Calculated properties

- Al2O3 with an amorphous structure, reaction Al-O + HCl → Al-Cl + H-O of one molecule with one Al-O bond, before the molecule arrives at one representative 1.79 Å Al–O bond, attacked Al coordinated by 4 O, leaving O by 3 Al at 125° and 134° to that bond: r2SCAN+rVV10 (remark: a learned potential made the glass) net Bader charge of the aluminum atom under attack 2.49 e, Bader effective charge of the departing O atom -1.67 e